DFT results

Calculations on SrAg4Au in P-6m2 with r²SCAN yield a ρ of 9.21 g/cc, a formation energy ΔEcp relative to the most competing phases of 8 meV per atom, a cohesive energy of 3.06 eV/atom and a density of states at the Fermi energy of 0.35 per eV per atom.
Calculations on the NiCu4Al5 (20-1) surface in C2/m (nonmagnetic calculation) with r²SCAN yield a surface energy σ of 1.63 J m⁻².